Simulation summary

Q: What does RPBE//rev-vdW-DF2 give for RhCl2 adsorbed on the Rh(100) surface (remark: the same calculation in rev-vdW-DF2 missed its lab check)?
A: The formation energy relative to Rh(s), HCl(g) and H<sub>2</sub>(g) is -0.91 eV.

Task: estimate the HSE06 result for a zinc-on-hafnium substitution in HfO<sub>4</sub>Zr (Pc) (M<sub>tot</sub> = 0 μ_B at q = 0, M<sub>tot</sub> = 1 μ_B at q = -1) (remark: one charge is never the lowest (negative U); one vibration describes it poorly; the host also self-traps holes; such barriers missed their lab check, and real ones can be far lower).
Answer: classical hole trapping barrier from configuration-coordinate potential energy curves, defect charge -1 before capture 0.44 eV